Ca2Al3Ge in Cm
functional: r²SCAN+rVV10
formation energy: -0.39 eV atom⁻¹

RbBi2 in Fd-3m, cubic
functional: r²SCAN+rVV10
formation energy: -0.38 eV atom⁻¹

BaPt in Cmcm
functional: r²SCAN
B_0: 47 GPa

Pr2O2S in P-3m1, trigonal
functional: HSE
Raman scattering efficiency of the strongest peak above 50 cm⁻¹ (HSE06): 168.2 10⁻⁹ per cm and steradian
total Raman dS/dΩ (HSE06, non-LO modes with ω > 50 cm⁻¹): 453.3 10⁻⁹ per cm and steradian
strongest-peak-to-total Raman area ratio A_peak/A_total (HSE06): 37 %
ω_max(Γ) in HSE06 without LO-TO splitting: 424 1/cm